{"formula": "antiperovskite Mn3GaC", "sg": "Pm-3m", "xc": "PBEsol", "net magnetization [μ_B/atom]": 0.78, "experiment": "saturation moment per atom 0.852 μB (cubic perovskite, ferromagnetic cubic phase)"}
{"formula": "Cu3RhN", "sg": "Pm-3m, #221", "xc": "BLYP", "net magnetization [μ_B/atom]": 0.07}
{"formula": "CoI2", "case": "sheet", "xc": "rev-vdW-DF2", "net magnetization [μ_B/atom]": 0.33}
{"formula": "rhombohedral bismuth ferrite", "xc": "PBE", "remark": "not the ground state", "net magnetization [μ_B/atom]": 0.80, "experiment": "BiFeO3 (perovskite): saturation moment per atom 0.01 μB (in a saturating field, 5 K, weak ferromagnetism of canted antiferromagnet, epitaxial film, SQUID magnetometry)"}